Computed values

r2SCAN predicts that ordered ScIn0.5Al1.5Sb3 in #6 has an atomic volume of 26 Å3/atom. MACE-MPA-0 (machine-learned potential) predicts that TaFe2Ga in Fm-3m has an atomic volume of 13 Å3/atom.